First-principles data

Q: What does r2SCAN give for rhombohedral Ca2 P1 Rh3 in R-3m, No. 166?
A: The ρph(300 K) along the best-conducting direction (r2SCAN, SOC-corrected where applicable) is 34.55 μΩ·cm.

Task: estimate the r2SCAN result for tetragonal Ca1 Ge2 Rh2 in I4/mmm, No. 139.
Answer: ρph(300 K) along the best-conducting direction (r2SCAN, SOC-corrected where applicable) 8.97 μΩ·cm

Task: estimate the r2SCAN result for Ti3In2N in P4132.
Answer: ρph(300 K) along the best-conducting direction (r2SCAN, SOC-corrected where applicable) 81.32 μΩ·cm

Q: What does r2SCAN give for V2SiC in P63/mmc?
A: The ρph(300 K) along the best-conducting direction (r2SCAN, SOC-corrected where applicable) is 21.59 μΩ·cm.

Q: What does r2SCAN give for hexagonal C2 Ga1 Nb3 in P6_3/mmc, No. 194?
A: The ρph(300 K) along the best-conducting direction (r2SCAN, SOC-corrected where applicable) is 54.86 μΩ·cm.

Q: What does r2SCAN give for hexagonal Cu3 Mg2 Si1 in P6_3/mmc, No. 194?
A: The ρph(300 K) along the best-conducting direction (r2SCAN, SOC-corrected where applicable) is 4.42 μΩ·cm.

Task: estimate the r2SCAN result for MgRh6GeAs3 in P-6m2.
Answer: ρph(300 K) along the best-conducting direction (r2SCAN, SOC-corrected where applicable) 63.90 μΩ·cm

Q: What does r2SCAN give for orthorhombic Mg1 Pd2 in Pnma, No. 62?
A: The ρph(300 K) along the best-conducting direction (r2SCAN, SOC-corrected where applicable) is 4.15 μΩ·cm.

Task: estimate the r2SCAN result for tetragonal Pd4S (tetrapalladium sulfide) in P-42_1c, No. 114.
Answer: ρph(300 K) along the best-conducting direction (r2SCAN, SOC-corrected where applicable) 50.17 μΩ·cm

Q: What does r2SCAN give for ZrNbTc in P4/nmm (spin-orbit: if heavy)?
A: The ρph(300 K) along the best-conducting direction (r2SCAN, SOC-corrected where applicable) is 20.38 μΩ·cm, the resistivity along the most resistive direction divided by that along the least resistive (r²SCAN, any spin-orbit correction included) is 1.85, the electrical resistivity due to phonon scattering at 77 K in the Ziman approximation, using r2SCAN with any correction for spin-orbit interaction is 3.76 μΩ·cm, the temperature coefficient of the phonon-limited resistivity at 300 K (r2SCAN, with any spin-orbit correction) is 0.361 % per K, the Drude relaxation time at 300 K (r2SCAN, with any spin-orbit correction) is 8.4 fs and the plasma energy ħω_p (r2SCAN) is 4.92 eV.

Task: estimate the r2SCAN result for rhombohedral V4C3H in R-3m, No. 166.
Answer: ρph(300 K) along the best-conducting direction (r2SCAN, SOC-corrected where applicable) 18.47 μΩ·cm

Q: What does r2SCAN give for rhombohedral P1 S1 Y2 in R-3m, No. 166?
A: The ρph(300 K) along the best-conducting direction (r2SCAN, SOC-corrected where applicable) is 14.39 μΩ·cm.